DFT results

Crystal; Symmetry; System; Theory; Remark; Result
Si–Si bond oxidation by H₂O₂ in the presence of HF in water (SiH(SiH₃)F-SiH₃ cluster model of Si); -; 3 more explicit waters, c(etchant) = 1 mol/L, etchant preassembled, oxidation in multiple steps; ωB97M-V/SMD//B3LYP-D4; this method missed its lab check; "largest free energy barrier at 25 °C measured from the reactants or any preceding minimum 81.2 kJ mol⁻¹; lg(k/s⁻¹) per bond from Eyring theory at 25 °C and c(preassociated etchant) = 1 mol/L -1.4"
amorphous In-Ga-Zn-O (In:Ga:Zn = 3:1:1); -; "In atom (bonded to 4 O; to 5 O without the defect; 2.58 Å from the defect) at an O vacancy (charge +2; the missing O was bonded to 4 In; nearest metals In at 2.2 Å, In at 2.6 Å, In at 2.7 Å, In at 3.1 Å and In at 3.6 Å)"; HSE06 on r2SCAN geometries; "such values missed their lab check, which had only other elements; a learned potential made the glass"; ¹¹⁵In nuclear quadrupole coupling constant (C_Q) 304 MHz
uncoated hexagonal La₂O₃ (0001); -; ordered monolayer of the thiol C8H18S (R-SH → RS* + H*, R = octyl, H* on a surface anion), grafting density 3.74 molecules/nm², 2 per simulation cell; optB88-vdW on rev-vdW-DF2 geometries; "not checked against measurements; includes a rearrangement of the surface"; reaction energy per molecule relative to the uncoated surface and gas-phase molecules (negative = favorable) -2.20 eV
bare NiAl(110); -; ordered monolayer of the carboxylic acid C7H6O2 (R-COOH → RCOO* + ½ H2, R = phenyl), 3.46 molecules per nm², 2 per cell; rev-vdW-DF2; -; "⟨N_bonds⟩ (molecule–surface) 2 per molecule; average length of the bonds between the molecule's oxygen and surface aluminum 1.89 angstrom"
fluorinated (11̄02) surface of α-Al₂O₃, with terminal and bridging F at 8.2 and 8.2 nm⁻² respectively; -; etch step *AlF + HF(g) → *AlF-F + H (on 1 O), where F is shared with Al and Al (HF splitting its H-F bond), at a site with one Al that starts bonded to O at 1.83, O at 1.85, O at 1.88, O at 1.94, O at 2.00 and F at 1.93 Å, 1.22 nm² cell; r2SCAN+rVV10; "not checked against measurements; other bonds change too; the surface is metastable, as it has a lower form"; E(product) − E(separated reactants) 0.40 eV
the reaction RuF5* + Al* → RuF4* + AlF* on Al/Ru-terminated RuAl(110); -; -; rev-vdW-DF2; "this method missed its lab check; the top lies below the separated reactants or products"; activation energy relative to the separately adsorbed reactants -0.04 eV
AlMe2(OiPr) adsorbed on Si(111), with one CH3 on each top Si atom; -; molecularly adsorbed at 0.87 per nm²; r2SCAN+rVV10; -; "sum of the net atomic Bader charges over the adsorbate -0.01 e; vacuum level shift upon adsorption 0.11 eV"
zinc-blende GaAs; -; Si–vacancy complex (Si_As–Va_Ga), lowest-energy configuration for each charge state; HSE06 hybrid DFT; -; "relaxation volume for q = -2, EF at the VBM -13.6 Å^3; relaxation volume of the defect with charge -2, electron chemical potential at the CBM -51.1 Å^3; rate of change of the formation energy with equibiaxial tensile strain in (001), charge -2, Fermi level at the top of the valence band 71 meV/%; strain derivative of the defect formation energy for uniaxial stress along [110] (tensile strain positive), charge state -2, EF at the VBM, minimum over defect orientations -1 meV/%; max ∂E_form/∂ε for [110] uniaxial stress, tension positive, maximum taken over orientations, charge state q = -2, εF = VBM 70 meV/%"
unsupported ML h-BN; -; one impact of a neutral 25 eV Ar atom, incident along the normal, aimed at a point 0.1 Å from the highest B atom, on a line that passes 0.10 Å from B at the top and 1.38 Å from N at the top, slab at 0 K, at the moment of the greatest force on the projectile; r2SCAN+rVV10 on r2SCAN geometries; "not checked against measurements; one trajectory, not a mean"; relative potential energy (reference: substrate at rest, projectile far from the surface) 13.24 eV
wurtzite AlN; No. 186; Hf–Y complex (Hf_Al–Y_Al), charge 0, spin 1/2, about C1 symmetry, nucleus: Al with 4 N at 1.87 to 1.89 Å, 3.18 Å from the atom with the most spin; HSE06 hybrid DFT; the isotropic part lacks core polarization; "²⁷Al isotropic hyperfine coupling constant 22.7 MHz; axial part b of the aluminum-27 hyperfine interaction (A∥ = A_iso + 2b) 0.96 MHz"
4H-SiC; No. 186; Pt at an interstitial site (Ptᵢ), 4H polytype, charge -2, atom: C with 3 Si at 1.80 to 1.86 Å and 1 Pt at 2.04 Å, 2.0 Å from the defect; r2SCAN ΔSCF; such values missed their lab check; "C 1s XPS chemical shift vs. the equivalent site in the defect-free crystal -1.54 eV; C 1s BE shift referenced to the mean over C sites in the pristine host -1.57 eV; initial-state contribution to the C 1s core-level shift relative to the same site in the perfect crystal -1.16 eV; screening contribution to the C 1s binding-energy shift with respect to the corresponding site in the pristine crystal -0.38 eV"
C dangling bond with three Si back bonds near the interface of SiO₂ on 4H-SiC{0001} polar faces; -; 0.8 Å into the 4H-SiC from interface 2, the C face, (000-1), of 4H-SiC against SiO2, total charge +1, reaction: C-H → bare C + H on a nearby anion; HSE06 hybrid DFT; "one path at one site in one model; the products have a lower arrangement; this method missed its lab check"; energy of the final state relative to the neutral passivated site alone and a hole at the valence edge of 4H-SiC 1.68 eV
fluorinated monoclinic ZrO₂(001) surface bearing 7.5 bridging F/nm², after 0.9 O/nm² were each substituted by 2 F; -; 1.07 nm² supercell; rev-vdW-DF2//r2SCAN+rVV10; a rebuilt layer, which a real surface needn't reach; vacuum level shift relative to the unmodified surface, referenced to the electrostatic potential deep in the slab 0.27 eV
bare GaSb(110) surface; -; "etch step (*F)(*SbH)GaF2 → the surface without it + GaF3(g) (GaF3 leaving; once the site has reacted with 3 HF), 1.58 nm² supercell"; ωB97M-V//r2SCAN+rVV10; "not checked against measurements; no saddle was found"; activation energy 1.63 eV
RhF₆ adsorbed on the Si-terminated (011) surface of MnP-type RhSi (axes b < a < c) with 12.6 Si per nm² adsorbed beforehand; -; supercell area of 1.58 nm²; RPBE//rev-vdW-DF2; "the same calculation in rev-vdW-DF2 missed its lab check on clean surfaces; the surface itself rearranges; the layer rearranges into a higher form than its reference, and a lower one may exist; an adsorbed state may be short-lived; it may split as it lands; the search may have missed a lower arrangement of the layer"; E_ads (negative if bound) -6.51 eV
Pca2₁ ZrO₂ with Ge on 6.25% and Sn on 6.25% of the cation sites; -; zero pressure, one Zr₂₈Ge₂Sn₂O₆₄ SQS; r2SCAN meta-GGA; not checked against measurements; "a-axis lattice constant 5.350 angstrom; cell length b 5.044 angstrom; c 5.089 angstrom"